crystal & space group & theory & result \\
\hline
Sr$_{5}$Ti$_{4}$NbN$_{10}$ & P4/n & r2SCAN+rVV10 & formation energy per atom -1.60 eV/atom \\
Cd2In2Te5 & P21 & r2SCAN+rVV10 & computed E$_{g}$ (direct) 1.28 eV \\
Sc$_{2}$Ti$_{11}$Mo$_{8}$Pt$_{3}$B$_{24}$ & Pmmm & DFT (PBEsol) & G-modulus 176 GPa; modulus of elasticity in tension 428 GPa \\
La$_{2}$BiSb & P4/mmm & DFT (r2SCAN) & volume per atom 36.1 A^3/atom \\